First-principles data

Task: estimate the optB88-vdW result for a neutral gallium monovacancy (V_Ga) in GaAlInN3 (#156) (24-atom cell, chemical potentials of the pure elements) (remark: doubtful: it includes the strain energy of another functional's geometry).
Answer: formation enthalpy 4.70 eV

Task: estimate the DFT (PBE) result for a neutral oxygen monovacancy (V_O) (next to 3 Mg and 1 Zn) in ordered Mg0.5Zn0.5O (#160) (28-atom cell, chemical potentials of the pure elements).
Answer: formation enthalpy 5.29 eV

Task: estimate the PET-OMat-S (machine-learned potential) result for a neutral gold monovacancy (V_Au) in LaAu2 (#74) (supercell of 24 atoms, under lanthanum-rich conditions).
Answer: formation enthalpy -0.03 eV

Task: estimate the SevenNet-0 (machine-learned potential) result for neutral interstitial oxygen (O_i) in Hf2TiC3 (#164) (24-atom cell, chemical potentials of the pure elements).
Answer: formation enthalpy 0.00 eV

Task: estimate the DFT (PBE) result for neutral interstitial oxygen (O_i) in Al2GaBNP3 (#38) (32-atom cell, chemical potentials of the pure elements) (remark: doubtful: it includes the strain energy of another functional's geometry).
Answer: formation enthalpy -1.74 eV

Q: What does PET-OMat-S (machine-learned potential) give for neutral silicon on the germanium site (Si_Ge) (site 3 of 4) in ordered Si0.5Ge0.5 (#6) (supercell of 32 atoms, under germanium-rich conditions)?
A: The formation enthalpy is -0.06 eV.

Task: estimate the DFT (PBEsol) result for a neutral cobalt monovacancy (V_Co) in CoSbS (#198) (24-atom cell, chemical potentials of the pure elements).
Answer: formation enthalpy 2.39 eV

Task: estimate the MACE-MPA-0 (machine-learned potential) result for neutral sulfur on the selenium site (S_Se) in Cd3S2Se (#44) (30-atom cell, chemical potentials of the pure elements).
Answer: formation enthalpy -0.01 eV

Q: What does SevenNet-l3i5 (machine-learned potential) give for a neutral O vacancy (next to 1 Nb) in K2TaNbO6 (P4mm) (30-atom cell, from the pure elements)?
A: The formation enthalpy is 5.25 eV.

Q: What does SevenNet-0 (machine-learned potential) give for a neutral germanium monovacancy (V_Ge) (site 3 of 5) in ordered Sn0.125Ge0.875 (#38) (supercell of 32 atoms, under tin-rich conditions)?
A: The formation enthalpy is 0.61 eV.

Task: estimate the DFT (PBEsol) result for a neutral germanium monovacancy (V_Ge) (site 1 of 3) in ordered Ge0.375Si0.625 (#8) (supercell of 32 atoms, under germanium-rich conditions).
Answer: formation enthalpy 3.01 eV

Task: estimate the PW91 result for a neutral carbon monovacancy (V_C) (site 1 of 2) in 4H-SiC (supercell of 32 atoms, under carbon-rich conditions) (remark: doubtful: it includes the strain energy of another functional's geometry).
Answer: formation enthalpy 4.16 eV

Q: What does optB88-vdW give for neutral interstitial lithium (Li_i) in K6MgO4 (#186) (44-atom cell, chemical potentials of the pure elements) (remark: doubtful: it includes the strain energy of another functional's geometry)?
A: The formation enthalpy is 1.16 eV.

Task: estimate the r2SCAN meta-GGA result for a neutral titanium monovacancy (V_Ti) (site 1 of 3) in Ti3MoSi4 (#47) (-1.5% biaxial strain in the (010) plane of the ordered structure, 32-atom supercell, referenced to the pure elements).
Answer: formation enthalpy 1.61 eV

Task: estimate the PET-OMat-S (machine-learned potential) result for a neutral carbon monovacancy (V_C) (site 1 of 3) in Ti8C5 (#166) (supercell of 26 atoms, under carbon-rich conditions).
Answer: formation enthalpy 2.66 eV

Task: estimate the PET-OMat-S (machine-learned potential) result for a neutral hafnium monovacancy (V_Hf) in Hf2CSn MAX phase (32-atom cell, chemical potentials of the pure elements).
Answer: formation enthalpy 4.07 eV

Task: estimate the PET-MAD-S 1.6 (machine-learned potential) result for a neutral aluminum monovacancy (V_Al) (site 1 of 3) in InAl5 (#12) (supercell of 36 atoms, under indium-rich conditions).
Answer: formation enthalpy 0.45 eV

Q: What does r2SCAN+D3(BJ) give for a neutral Se vacancy (next to 3 Sn) in SnGeSe4 (P-3m1) (24-atom cell, from the pure elements)?
A: The formation enthalpy is 1.58 eV.

Q: What does SevenNet-0 (machine-learned potential) give for neutral nickel on the selenium site (Ni_Se) in hexagonal NiSe (supercell of 32 atoms, under nickel-rich conditions)?
A: The formation enthalpy is 1.06 eV.

Q: What does r2SCAN meta-GGA give for a neutral B interstitial in Na3BN2 (P21/c) (24-atom cell, from the pure elements)?
A: The formation enthalpy is 2.78 eV.

Q: What does SevenNet-0 (machine-learned potential) give for a neutral In vacancy (next to 2 As and 2 P) in In2Ga2P3As (Pmm2) (32-atom cell, from the pure elements)?
A: The formation enthalpy is 2.05 eV.

Q: What does DFT (PBE) give for a neutral Si vacancy in PtPdSi (I-4m2) (24-atom cell, from the pure elements) (remark: doubtful: it includes the strain energy of another functional's geometry)?
A: The formation enthalpy is 1.50 eV.

Q: What does MACE-MPA-0 (machine-learned potential) give for neutral carbon on the germanium site (C_Ge) in GeSi5C6 (#156) (48-atom cell, chemical potentials of the pure elements)?
A: The formation enthalpy is 2.27 eV.

Task: estimate the DFT (PBEsol) result for a neutral silicon monovacancy (V_Si) (site 4 of 6) in Si6Ge5Sn (#156) (36-atom cell, chemical potentials of the pure elements) (remark: doubtful: it includes the strain energy of another functional's geometry).
Answer: formation enthalpy 2.29 eV

Task: estimate the DFT (PBEsol) result for a neutral hydrogen monovacancy (V_H) (12-fold site) in La2H5 (#141) (supercell of 28 atoms, under lanthanum-rich conditions).
Answer: formation enthalpy -0.34 eV

Task: estimate the EAM (force field) result for a neutral single vacancy (V_Ru) in Ru (#225) (27-atom cell, chemical potentials of the pure elements).
Answer: formation enthalpy 1.92 eV

Task: estimate the SevenNet-0 (machine-learned potential) result for a neutral selenium monovacancy (V_Se) (site 4 of 5) in Pt3TeSe5 (#156) (36-atom cell, chemical potentials of the pure elements) (remark: doubtful: it includes the strain energy of another functional's geometry).
Answer: formation enthalpy 0.46 eV

Q: What does PET-OMat-S (machine-learned potential) give for neutral cobalt on the iron site (Co_Fe) (next to 4 B, 4 Co and 7 Fe) in Fe3CoB2 (#42) (36-atom cell, chemical potentials of the pure elements)?
A: The formation enthalpy is 0.06 eV.

Q: What does SCAN give for a neutral Ni vacancy in δ-Al3Ni2 (P-3m1) (30-atom cell, Ni-rich) (remark: doubtful: it includes the strain energy of another functional's geometry)?
A: The formation enthalpy is 2.41 eV.

Q: What does DFT (PBE) give for neutral interstitial carbon (C_i) in bcc Ta (32-atom cell, chemical potentials of the pure elements) (remark: doubtful: it includes the strain energy of another functional's geometry)?
A: The formation enthalpy is -0.58 eV.

Task: estimate the DFT (PBE) result for a neutral copper monovacancy (V_Cu) (next to 3 P) in Cu3P (#165) (supercell of 24 atoms, under phosphorus-rich conditions).
Answer: formation enthalpy 0.01 eV

Q: What does DFT (PBE) give for a neutral hafnium monovacancy (V_Hf) (site 2 of 2) in ordered Hf0.75Zr0.25Se2 (#164) (36-atom cell, chemical potentials of the pure elements) (remark: doubtful: it includes the strain energy of another functional's geometry)?
A: The formation enthalpy is 7.22 eV.